Simulation summary

GGA-PBE run on LaLuO3 (space group Pnma) finished: a = 6.008 angstrom, cell parameter along the b axis = 8.399 angstrom, lattice constant c = 5.824 angstrom, mass per unit volume = 8.180 g/cc, average nearest-neighbor distance = 2.240 angstrom, min. Lu–1NN distance = 2.198 angstrom
GGA-PBEsol run on NbPF (space group Cmmm), -3.6% uniaxial strain along [010] finished: a = 7.681 angstrom, cell parameter along the b axis = 8.881 angstrom, lattice constant c = 2.747 angstrom, mass per unit volume = 5.064 g/cc, average nearest-neighbor distance = 2.248 angstrom, min. Nb–1NN distance = 2.166 angstrom